Calculated properties

| Formula | Symmetry | System | Functional | Remark | Result | observed |
|---|---|---|---|---|---|---|
| ZrICl | C2/m | sheet, 2 layers | HISS | - | calculated minimum direct band gap 1.348 eV | - |
| RbK7H2Cl2Br4 | Cm | - | PBEsol | - | K4HClBr2–Rb4HClBr2 mixing energy (P2/m endmembers as reference) 2.971 meV/atom | - |
| Cs2HgClBr3 | Immm | - | PET-OMAD-S+D3(BJ) (machine-learned potential) | - | volume 35.2 Å^3/atom | - |
| monoclinic strontium aluminum gallium telluride (Sr4AlGaTe8) | Pm | - | WC | - | density of states N(E) averaged over approximately E_F ± 0.4 eV 0.096 states/eV per atom | - |
| tetragonal calcium cobalt manganese germanide (CaCoMnGe2) | I-4m2 | (100) surface, t_film = 3.9 Å | PET-OMat-S (machine-learned potential) | - | specific surface energy 1.16 J/m2 | - |
| TiCoSn | P63/mmc | - | HSE06 | - | density of states N(E) averaged over approximately E_F ± 0.2 eV 0.601 states/eV per atom | - |
| rhombohedral manganese antimonide (Mn3Sb2) | R-3m | (10-11) surface, t_film = 17.9 Å | PBEsol | doubtful | WF 4.49 eV | - |
| wurtzite-stannite Cu2CdSiS4 | - | rhodium replacing copper, sublattice concentration 1/8 | r2SCAN | - | calculated largest energy gap near the Fermi level 0.820 eV; calculated energy separation between the highest filled and lowest empty states 0.820 eV | undoped Cu2CdSiS4 (wurtz-stannite, Pmn21): band gap 2.45 eV (300 K, indirect) |